Computed values

As measured, Ge (Fd-3m) has a vacancy formation energy of 192.9 kJ/mol. We ran PET-MAD-S 1.6 (machine-learned potential) on a neutral single vacancy in simple cubic Ge (32-atom cell, from the pure elements) and found that its formation energy is 0.58 eV. When a neutral vacant molybdenum site in a sheet of MoSe₂ (36-atom cell) is calculated with LDA (remark: doubtful), the work function is 5.30 eV.